Calculated properties

When Ga₃CuMg₂ in No. 25 is calculated with r²SCAN, the states at the Fermi level is 0.29 per eV per atom. When CrRh6Al5 in Immm is calculated with r²SCAN, the states at the Fermi level is 0.33 per eV per atom. When CoFeLaB₂ in No. 119 is calculated with r²SCAN, the states at the Fermi level is 0.31 per eV per atom. When RuRhBa₂O₆ in No. 12 is calculated with r²SCAN, the states at the Fermi level is 0.098 per eV per atom. We ran r²SCAN on Pd₄ZrSc₂Ge₄ in No. 71 and found that its states at the Fermi level is 0.60 per eV per atom. When Sn₃AgLa₂ in No. 69 is calculated with r²SCAN, the states at the Fermi level is 0.35 per eV per atom. When TaZr₂Te₆ in No. 12 is calculated with r²SCAN+rVV10, the states at the Fermi level is 0.40 per eV per atom. We ran r²SCAN+rVV10 on ScTe3 in P21/m and found that its states at the Fermi level is 0.29 per eV per atom.